Computed values

[HSE06] coesite (SiO2) (space group C2/c): shortest distance from Si to its first shell of neighbours = 1.602 Å, longest distance from Si to its first shell of neighbours = 1.621 Å